DFT results

Calculations on the initial uptake of MoCl5 after the inhibitor HCOOH (100 Pa; a layer with a one-molecule gap in each cell wherever it stays) on clean Mo(110) vs. amorphous SiO₂ with 4.1 OH/nm² (precursor at 10 Pa) with transition-state theory on r2SCAN+rVV10 (no better than guessing on published processes) (remark: this method missed its lab check on sticking probabilities; first steps on ideal surfaces, not a film's selectivity; one patch of a glass that a learned potential made; the limits are for a further step that takes 1 s or no time; the slab has a lower form; this approach missed its lab check on selectivity; uptake on SiO2 may be too low) yield a lower bound on the uptake rate on Mo(110) relative to that on SiO₂ at 250 °C, as log10 of 8.5 and an upper bound on log10 of the uptake-rate ratio, Mo(110) to SiO₂, at 250 °C of 11.8.